At the PBE+D3(BJ) level, a sheet of HfTaSe2Te2 (Pm, No. 6) (layer number N = 1) (remark: doubtful) shows a work function of 4.34 eV.